DD-PBE0 on HSE06 geometries gives the point defect Pt_Si in 4H-silicon carbide (4H polytype, charge -2, spin 1, on the hexagonal site of Si, about C3v symmetry, nucleus: Pt with 4 C at 2.09 to 2.13 Å, part of the defect and with the most spin) (remark: transition-metal guests' couplings missed their lab check; the ground state is unsure; much of the isotropic part may be the PAW potential's error; the orbital term is left out, and may be large) an A_iso(¹⁹⁵Pt) of -402 MHz.